Task: estimate the VASP (PBEsol with hybrid band edges) result for 10^19.88 cm⁻³ Ga-doped germanium grown at a temperature of 700 °C.
Answer: log10 of the free hole concentration p in cm⁻³ 19.88, acceptor transition level relative to the VBM 0.00817 eV, log10 concentration at the solubility limit (at./cm³) 20.49 and dopant chemical potential relative to saturation -0.356 eV

Task: estimate the DFT-r2SCAN result for Na3ZnGaO4 (space group Pc).
Answer: atomic volume 14.0 Å^3/atom

Q: What does r²SCAN+rVV10 give for the (100) surface of LaScSe3 (space group Pnma)?
A: The E_surf is 0.80 J/m2.

Q: What does HSE06 with charge correction give for a layer of Ga₁₈In₁₈N₃₆ 10 nm thick containing strontium impurities?
A: The trap energy E_T − E_V is 0.8215 eV.

Task: estimate the DFT-r2SCAN result for LiCo(CO₃)₂ (space group R3̄, no. 148).
Answer: surface area fraction of the dominant form on the equilibrium crystal shape 44 %, flatness of the Wulff construction 1.87, elongation of the equilibrium morphology 1 and formation energy at a particle size of 5 nm -1.514 eV/atom

Task: estimate the DFT-r2SCAN result for CsCl-type MgAu.
Answer: calculated bandgap energy 0.00 eV

Q: What does DFT-PBE give for Cu3Au-type ScPt₃(111)?
A: The E_surf is 1.77 J/m2.

Task: estimate the DFT-r2SCAN result for CaAl₂Si₂(011̄1) (space group P3̄m1, no. 164).
Answer: E_surf 0.69 J/m2

Task: estimate the r²SCAN+rVV10 result for La3AsS3 (space group Pnma).
Answer: formation energy from the elements -2.25 eV/atom

Q: What does r²SCAN+rVV10 give for KCl₃ (space group P3̄c1, no. 165)?
A: The formation energy from the elements is -1.26 eV/atom.

Task: estimate the DFT-HSE06 result for K₅NO₄(NO₃)₂ (space group Imm2, no. 44).
Answer: calculated bandgap energy 3.34 eV

Task: estimate the r²SCAN-D4 result for GeH3(CN).
Answer: volume per mole 48.7 cm³/mol and density (calc.) 2.09 g/cm3